{"formula": "SrAg2GeSeS3", "sg": "P1", "xc": "r2SCAN", "powder SHG coefficient [pm/V]": 7.69, "d_max for E(2ω) ∥ E(ω) [pm/V]": 11.2, "Miller coefficient [pm/V]": 0.051}